compound & space group & method & result \\
\hline
VMnRhIr & #47 & r2SCAN meta-GGA & V local moment -1.19 μB; Mn local moment 3.34 μB; Ir local moment 0.05 μB \\
La5Sc & Cmmm & r2SCAN meta-GGA & Sc local moment 0.74 μB \\